Calculated properties

- Ga₂Pd₈Fe (space group C2/m, monoclinic): r2SCAN + SOC orbital moments (spins along b, Fe) 0.061 μB, orbital moments (spins along [0.28 0 1], Fe) 0.067 μB
- Co₂TiMg (space group P4/mmm, tetragonal): r2SCAN + SOC orbital moments (spins along [1 −1 0], Co) 0.041 μB, orbital moments (spins along c, Co) 0.043 μB
- Pt₅Ni (space group C2/m, monoclinic): r2SCAN + SOC orbital moments (spins along [0.79 0 1], Ni) 0.009 μB, orbital moments (spins along b, Ni) 0.011 μB
- C₁₀H₈ClMnN₃O₂ (space group P1̄, triclinic): r2SCAN + SOC orbital moments (spins along [−0.41 1 0.37], Mn) 0.002 μB, orbital moments (spins along [0.52 −0.19 1], Mn) 0.002 μB
- Mn₃Nb₂Ge (space group R3̄m, rhombohedral): r2SCAN + SOC orbital moments (spins along [0.12 0.25 1], Nb) -0.005 μB, orbital moments (spins along [0.12 0.25 1], Mn) 0.005 μB, orbital moments (spins along a, Mn) 0.011 μB
- orthorhombic FeYO₃ (space group Pnma, orthorhombic): r2SCAN + SOC orbital moments (spins along c, Fe) 0.017 μB, orbital moments (spins along b, Fe) 0.017 μB
- MnLaBaSe₃ (space group Cmcm, orthorhombic): r2SCAN + SOC orbital moments (spins along a, La) -0.009 μB, orbital moments (spins along a, Mn) 0.032 μB, orbital moments (spins along b, Mn) 0.037 μB
- Ga₂FeZr₆ (space group P6̄2m, hexagonal): r2SCAN + SOC orbital moments (spins along [120], Fe) 0.031 μB, orbital moments (spins along c, Fe) 0.034 μB
- Ni₄FeLa (space group P6̄m2, hexagonal): r2SCAN + SOC orbital moments (spins along c, La) -0.011 μB, orbital moments (spins along c, Fe) 0.037 μB, orbital moments (spins along a, La) -0.007 μB, orbital moments (spins along a, Fe) 0.055 μB
- Nb2FeSi2 (space group Immm): r2SCAN + SOC orbital moments (spins along c, Fe) 0.057 μB, orbital moments (spins along b, Fe) 0.071 μB
- FeCrV₄ (space group P4/mmm, tetragonal): r2SCAN + SOC orbital moments (spins along c, Fe) 0.033 μB, orbital moments (spins along a, Fe) 0.033 μB
- Hf2Co3Ga (space group P63/mmc): r2SCAN + SOC orbital moments (spins along c, Hf) -0.004 μB
- RhCoFeV (space group I4̄m2, tetragonal): r2SCAN + SOC orbital moments (spins along c, Fe) 0.054 μB, orbital moments (spins along c, Rh) 0.034 μB, orbital moments (spins along a, V) -0.019 μB, orbital moments (spins along a, Fe) 0.057 μB
- Fe₄CrTa₅ (space group P4/mmm, tetragonal): r2SCAN + SOC orbital moments (spins along c, Cr) -0.031 μB, orbital moments (spins along [110], Cr) -0.031 μB
- Ir₂FeMg (space group P4/mmm, tetragonal): r2SCAN + SOC orbital moments (spins along c, Fe) 0.106 μB, orbital moments (spins along c, Ir) 0.079 μB, orbital moments (spins along [110], Fe) 0.094 μB, orbital moments (spins along [110], Ir) 0.067 μB
- Al₄Cr (space group I4/m, tetragonal): r2SCAN + SOC orbital moments (spins along c, Cr) -0.004 μB, orbital moments (spins along a, Cr) -0.007 μB
- PdFeSbO₆ (space group P3̄1c, trigonal): r2SCAN + SOC orbital moments (spins along c, Fe) 0.015 μB, orbital moments (spins along [1 −1 0], Fe) 0.020 μB
- RbCrSnO4 (space group Pm): r2SCAN + SOC orbital moments (spins along [0.32 0 1], Cr) -0.026 μB
- RhMnSi (space group P6̄2m, hexagonal): r2SCAN + SOC orbital moments (spins along c, Mn) 0.020 μB, orbital moments (spins along c, Rh) 0.021 μB, orbital moments (spins along a, Mn) 0.019 μB, orbital moments (spins along a, Rh) 0.016 μB
- MnCo4Ga3 (space group Pmmm): r2SCAN + SOC orbital moments (spins along a, Mn) 0.018 μB, orbital moments (spins along b, Mn) 0.016 μB
- Al₂Fe₂LaB (space group P4/mmm, tetragonal): r2SCAN + SOC orbital moments (spins along c, Fe) 0.041 μB
- AlIr₂Mn₂Ti₂Si (space group P4̄m2, tetragonal): r2SCAN + SOC orbital moments (spins along c, Mn) 0.020 μB
- Al₂FeTeO₈ (space group Cmmm, orthorhombic): r2SCAN + SOC orbital moments (spins along c, Fe) 0.014 μB, orbital moments (spins along [0.01 1 0], Fe) 0.006 μB
- PdFeSc₂ (space group P4/mmm, tetragonal): r2SCAN + SOC orbital moments (spins along a, Fe) 0.057 μB
- Ni₂CoFe₃ (space group Cmmm, orthorhombic): r2SCAN + SOC orbital moments (spins along a, Co) 0.065 μB
- Co₂TiY (space group P4/mmm, tetragonal): r2SCAN + SOC orbital moments (spins along c, Y) -0.009 μB, orbital moments (spins along a, Y) -0.008 μB
- hexagonal VBaSe₃: r2SCAN + SOC orbital moments (spins along c, Se) 0.019 μB, orbital moments (spins along a, Se) 0.018 μB
- Pd₂Ni (space group I4/mmm, tetragonal): r2SCAN + SOC orbital moments (spins along c, Pd) 0.036 μB
- Fe₈NbHf₃ (space group R3m, rhombohedral): r2SCAN + SOC orbital moments (spins along c, Nb) -0.039 μB
- MgFeIn4 (space group Pmma): r2SCAN + SOC orbital moments (spins along a, Fe) 0.067 μB
- TaFeO₄ (space group Cmmm, orthorhombic): r2SCAN + SOC orbital moments (spins along [1 0.12 0], Fe) 0.015 μB, orbital moments (spins along c, Fe) 0.013 μB
- Fe₃Sc₂Ge₄ (space group Fmmm, orthorhombic): r2SCAN + SOC orbital moments (spins along a, Sc) -0.010 μB, orbital moments (spins along b, Sc) -0.010 μB